We ran transition-state theory on r²SCAN+rVV10 on the etch step (*Si)3SiH + NH3(g) → (*Si)2SiH(NH2) + *SiH (NH3 breaking the Si-Si back bond) on Si(111):H with one H per top Si (A = 1.15 nm² per surface cell) (remark: this method missed its lab check on barriers) and found that its log10 of the rate of crossing the barrier in s⁻¹ (from the gas at 1 Torr, per free site, 25 °C) is -24.7, its log10 of the rate of crossing the barrier in s⁻¹ (from the gas at 1 Torr, per free site, 250 °C) is -13.1, its log10 of the rate of crossing the barrier in s⁻¹ (from the gas at 1 Torr, per free site, 600 °C) is -6.7 and its log10 of the rate constant of crossing the barrier in s⁻¹ (from the adsorbed state, 25 °C) is -17.7.